Crystal & Method & Shortest bond from adsorbate Hf to surface Si [Å] & Shortest bond from adsorbate Hf to surface Hf [Å] & Shortest bond from adsorbate F to surface Hf [Å] & Longest Hf-F bond length within the adsorbate [Å] \\
\hline
HfF$_4$ adsorbed on the Si-terminated HfSi(210) surface (b < c < a) & rev-vdW-DF2 & 2.66 & 3.23 & 2.13 & 2.09 \\